First-principles data

When InAlSb2 [I-42d] is calculated with r2SCAN+rVV10, the 5s-projected electron count per In site in the occupied bands is 1.1, the occupied In 5s band centre relative to the VBM is -5.83 eV, the 5p-projected electron count per In site in the occupied bands is 1.8, the 3p-projected electron count per Al site in the occupied bands is 1.9, the 5s-projected electron count per Sb site in the occupied bands is 1.4 and the occupied Sb 5s band centre relative to the VBM is -9.39 eV. When Ga3Mg2Rh [No. 15] is calculated with DFT (r2SCAN), the average imaginary part of the interband relative permittivity (800–2500 nm) is 33.